Within LAK on r2SCAN geometries, an O atom (bonded to 1 In, 1 Ga and 1 Zn; to 2 In, 1 Ga and 1 Zn without the defect; 3.28 Å from the defect) at an O vacancy holding one H (charge -1; as H on metal; the missing O was bonded to 3 In; nearest metals In at 2.0 Å, In at 2.6 Å, In at 2.9 Å, Zn at 3.1 Å and In at 3.6 Å) in amorphous InGaZnO4 of low density (4.75 g/cm³) (remark: such values missed their lab check; a learned potential made the glass; metals trap two of the electrons, and in HSE06 such forms are almost never as stable as charge +1; the sign means little, as η is near 1) is found to have a ¹⁷O NMR quadrupolar coupling parameter C_Q of 3.12 MHz.